Computed values

PBEsol gives Ge2SiN4 in P2_1/m ((001)-plane biaxial strain: +0.75%) a theoretical smallest direct gap of 2.869 eV.
SevenNet-0 (machine-learned potential) predicts that AlGaPSb in Pmm2 has a lowest optical phonon frequency at Γ (imaginary shown as negative) of 82.43 cm⁻¹.
PBEsol predicts that Cd2SeTe in P-4m2 has a theoretical smallest direct gap of 0.399 eV.
GFN1-xTB (tight binding) gives Ag5FI4 in I4/mmm an electron band mass of 0.59 m0.
GW (G0W0@PBEsol) gives the barium strontium hafnium oxide BaSrHf2O6 in P4/mmm (external pressure of 5 GPa) a theoretical smallest direct gap of 5.568 eV.
PBEsol gives the molybdenum titanium nitride Mo4TiN5 in R-3m a DOS near EF (about ±0.2 eV) of 0.602 states/eV per atom.
vdW-DF-cx predicts that LuAlO3 in I4/mcm has a theoretical smallest direct gap of 3.850 eV.
LDA gives SnZn2SiO6 in R3 ((11-20)-plane biaxial strain: +3%) an average volume per atom of 10.0 Å3/atom.